Calculated properties

Crystal	System	Functional	Remark	Result
bare NiAl(110)	ordered monolayer of the thiol C10H5F17S (R-SH → RS* + ½ H2, R = 1H,1H,2H,2H-perfluorodecyl)	BEEF-vdW on rev-vdW-DF2 geometries	this kind of calculation missed its lab check	SAM packing density with the lowest energy per adsorbate (2.47 vs 2.89 vs 3.46) 2.47 molecules/nm²
bare RuO2(110) surface	ordered monolayer of the sulfonic acid C4H10O3S (R-SO3H → RSO3* + H*, R = butyl, H* on a surface anion)	r2SCAN+rVV10 on rev-vdW-DF2 geometries	this kind of calculation missed its lab check; r2SCAN+rVV10's magnetism here may be an artefact; at one density or more, not every molecule is bonded to the surface; at one density or more, without spin, though the layer may be magnetic	SAM packing density with the lowest energy per adsorbate (2.55 vs 3.4 vs 5.1) 2.55 molecules/nm²
bare Ni(111) substrate	ordered monolayer of the phosphonic acid C18H39O3P (R-PO(OH)2 → RPO3H* + ½ H2, R = octadecyl)	r2SCAN+rVV10 on rev-vdW-DF2 geometries	this kind of calculation missed its lab check	SAM packing density with the lowest energy per adsorbate (3.21 vs 3.85 vs 4.81) 3.21 molecules/nm²
bare anatase TiO2(101)	ordered monolayer of the carboxylic acid C8H8O2 (R-COOH → RCOO* + H*, R = benzyl, H* on a surface anion)	optB88-vdW on rev-vdW-DF2 geometries	this kind of calculation missed its lab check	SAM packing density with the lowest energy per adsorbate (2.58 vs 3.45 vs 5.17) 2.58 molecules/nm²
bare tetragonal SrTiO3(001), TiO2-ended	ordered monolayer of the amine C6H7N (R-NH2 → RNH2*, R = phenyl)	BEEF-vdW on rev-vdW-DF2 geometries	this kind of calculation missed its lab check; at one density or more, not every molecule is bonded to the surface	SAM packing density with the lowest energy per adsorbate (2.2 vs 3.3 vs 4.95) 2.20 molecules/nm²
bare rutile GeO2(110)	ordered monolayer of the carboxylic acid C13H26O2 (R-COOH → RCOO* + H*, R = dodecyl, H* on a surface anion)	rev-vdW-DF2	this kind of calculation missed its lab check; sensitive to the slab's thickness; at one density or more, protons moved, so the layer isn't quite the equation's product	SAM packing density with the lowest energy per adsorbate (2.8 vs 3.74 vs 4.2) 3.74 molecules/nm²
bare Cu(100) substrate	ordered monolayer of the amine C10H6F17N (R-NH2 → RNH2*, R = 1H,1H,2H,2H-perfluorodecyl)	BEEF-vdW on rev-vdW-DF2 geometries	this kind of calculation missed its lab check	SAM packing density with the lowest energy per adsorbate (2.25 vs 2.63 vs 3.16) 2.63 molecules/nm²
bare wurtzite ZnO(10-10)	ordered monolayer of the carboxylic acid C12H24O2 (R-COOH → RCOO* + H*, R = undecyl, H* on a surface anion)	optB88-vdW on rev-vdW-DF2 geometries	this kind of calculation missed its lab check	SAM packing density with the lowest energy per adsorbate (2.98 vs 3.98 vs 4.47) 2.98 molecules/nm²
bare Al(111) substrate	ordered monolayer of the alkyne C12H5F17 (R-C≡CH → RCC* + ½ H2, R = 1H,1H,2H,2H-perfluorodecyl)	BEEF-vdW on rev-vdW-DF2 geometries	this kind of calculation missed its lab check	SAM packing density with the lowest energy per adsorbate (2.42 vs 2.9 vs 3.63) 3.63 molecules/nm²
bare WC(0001), ending in W	ordered monolayer of the carboxylic acid C19H38O2 (R-COOH → RCOO* + ½ H2, R = octadecyl)	optB88-vdW on rev-vdW-DF2 geometries	this kind of calculation missed its lab check; at one density or more, a carboxylate has bent over, and binds through its carbon too	SAM packing density with the lowest energy per adsorbate (3.9 vs 4.55 vs 5.47) 5.47 molecules/nm²
bare Ag(111)	ordered monolayer of the phosphonic acid C6H6F9O3P (R-PO(OH)2 → RPO3H* + ½ H2, R = 1H,1H,2H,2H-perfluorohexyl)	rev-vdW-DF2	this kind of calculation missed its lab check	SAM packing density with the lowest energy per adsorbate (2.32 vs 2.78 vs 3.47) 3.47 molecules/nm²
bare Ru(0001) substrate	ordered monolayer of the phosphonic acid C18H39O3P (R-PO(OH)2 → RPO3* + H2, R = octadecyl)	BEEF-vdW on rev-vdW-DF2 geometries	this kind of calculation missed its lab check	SAM packing density with the lowest energy per adsorbate (3.17 vs 3.97 vs 4.54) 3.97 molecules/nm²
bare ZrN(100)	ordered monolayer of the phosphonic acid C18H39O3P (R-PO(OH)2 → RPO3H* + ½ H2, R = octadecyl)	optB88-vdW on rev-vdW-DF2 geometries	this kind of calculation missed its lab check	SAM packing density with the lowest energy per adsorbate (3.18 vs 3.82 vs 4.77) 3.82 molecules/nm²
bare Co(0001)	ordered monolayer of the alkyne C8H6 (R-C≡CH → RCC* + ½ H2, R = phenyl)	rev-vdW-DF2	this kind of calculation missed its lab check	SAM packing density with the lowest energy per adsorbate (3.17 vs 3.81 vs 4.76) 3.17 molecules/nm²
bare AlN(10-10) surface	ordered monolayer of the thiol C11H24OS (R-SH → RS* + H*, R = 11-hydroxyundecyl, H* on a surface anion)	rev-vdW-DF2	this kind of calculation missed its lab check	SAM packing density with the lowest energy per adsorbate (2.59 vs 3.24 vs 4.32) 2.59 molecules/nm²
bare Pd(111) substrate	ordered monolayer of the phosphonic acid C8H19O3P (R-PO(OH)2 → RPO3H* + ½ H2, R = octyl)	BEEF-vdW on rev-vdW-DF2 geometries	this kind of calculation missed its lab check; r2SCAN+rVV10's magnetism here may be an artefact; at one density or more, without spin, though the layer may be magnetic	SAM packing density with the lowest energy per adsorbate (3.81 vs 4.36 vs 5.09) 3.81 molecules/nm²
clean rutile SnO2 (110) surface	ordered monolayer of the phosphonic acid C6H6F9O3P (R-PO(OH)2 → RPO3H* + H*, R = 1H,1H,2H,2H-perfluorohexyl, H* on a surface anion)	BEEF-vdW on rev-vdW-DF2 geometries	this kind of calculation missed its lab check; sensitive to the slab's thickness; at one density or more, a proton has passed between the heads, so the equation gives their average form; at one density or more, protons moved, so the layer isn't quite the equation's product	SAM packing density with the lowest energy per adsorbate (1.86 vs 2.33 vs 3.11) 1.86 molecules/nm²
bare Rh(111) substrate	ordered monolayer of C6H6O (R-OH → RO* + ½ H2, R = phenyl)	r2SCAN+rVV10 on rev-vdW-DF2 geometries	this kind of calculation missed its lab check; at one density or more, a ring has leant over, and binds through its carbons	SAM packing density with the lowest energy per adsorbate (3.22 vs 4.02 vs 4.6) 4.02 molecules/nm²
bare Mo2N(001) in its β phase	ordered monolayer of the carboxylic acid C5H10O2 (R-COOH → RCOO* + ½ H2, R = butyl)	rev-vdW-DF2	this kind of calculation missed its lab check; r2SCAN+rVV10's magnetism here may be an artefact	energetically most favourable coverage on a per-molecule basis, of 3.69 and 5.54 3.69 molecules/nm²
bare MgO(100) surface	ordered monolayer of the thiol C4H10S (R-SH → RS* + H*, R = butyl, H* on a surface anion)	rev-vdW-DF2	this kind of calculation missed its lab check; at one density or more, protons moved, so the layer isn't quite the equation's product	SAM packing density with the lowest energy per adsorbate (3.25 vs 3.79 vs 4.55) 4.55 molecules/nm²
bare Re(0001) substrate	ordered monolayer of the phosphonic acid C10H6F17O3P (R-PO(OH)2 → RPO3H* + ½ H2, R = 1H,1H,2H,2H-perfluorodecyl)	rev-vdW-DF2	this kind of calculation missed its lab check	SAM packing density with the lowest energy per adsorbate (2.54 vs 3.05 vs 3.81) 3.81 molecules/nm²
bare W(110) substrate	ordered monolayer of the phosphonic acid C11H26NO3P (R-PO(OH)2 → RPO3H* + ½ H2, R = 11-aminoundecyl)	r2SCAN+rVV10 on rev-vdW-DF2 geometries	this kind of calculation missed its lab check	SAM packing density with the lowest energy per adsorbate (3.54 vs 4.04 vs 4.72) 4.72 molecules/nm²
bare monoclinic ZrO2(001)	ordered monolayer of the thiol C8H18S (R-SH → RS* + H*, R = octyl, H* on a surface anion)	BEEF-vdW on rev-vdW-DF2 geometries	this kind of calculation missed its lab check; at one density or more, includes a rearrangement of the surface	energetically most favourable coverage on a per-molecule basis, of 2.48 and 3.73 2.48 molecules/nm²
bare Au(111) substrate	ordered monolayer of the phosphonic acid C7H9O3P (R-PO(OH)2 → RPO3H* + ½ H2, R = benzyl)	rev-vdW-DF2	this kind of calculation missed its lab check; without the herringbone reconstruction	SAM packing density with the lowest energy per adsorbate (3.43 vs 3.92 vs 4.58) 3.43 molecules/nm²